{"compound": "trigonal InGa₃Al₂P₆", "space_group": "P3m1, trigonal", "method": "WC", "E_form [eV per atom]": -0.40}
{"compound": "rhombohedral TlBiS₂", "space_group": "R3̄m, rhombohedral", "experiment": "band gap = 0.4 eV", "method": "r²SCANh", "calculated Eg (direct) [eV]": 1.103}